[DFT (PBEsol)] Sc5Ir4Ga [P4/mmm], on the lattice of Sc5Co4Ga (remark: doubtful): DOS within ~0.2 eV of E_F = 0.213 states/eV per atom
[HSE06 hybrid DFT] CdInAlSe4 [I-4], on the lattice of MgInAlSe4: mean NN distance = 2.457 Å, ⟨d_NN⟩ (Cd site, 4-fold coordination) = 2.652 Å
[r2SCAN meta-GGA] MgY2HfO6 [R-3]: volume per atom = 12 Å^3/atom
[HSE06 hybrid DFT] Fe4CoNi2 [Fmm2], +1% biaxial strain in the (001) plane: calculated energy gap = 0.0 eV
[DFT (PBEsol)] Cd3S2Te [Cm], +4.5% biaxial strain in the (001) plane (remark: doubtful: two programs disagree under PBEsol): strain-induced change in total energy = 27.97 meV per atom
[r2SCAN meta-GGA] TlGaF6 [R-3], +1.5% biaxial strain in the (0001) plane: m_e* = 0.57 m₀
[DFT (PBEsol)] LiZrCoPb [P4_222]: DOS within ~0.4 eV of E_F = 0.525 states/eV per atom, near-E_F spin polarization = -23.56 %, largest single-site spin moment (m_max) = 0.770 μ_B, ΔE vs. F-43m order = 169.0 meV per atom
[DFT-LDA] Ru2Al3 [I4/mmm], at 2.5 GPa: DOS within ~0.2 eV of E_F = 0.264 states/eV per atom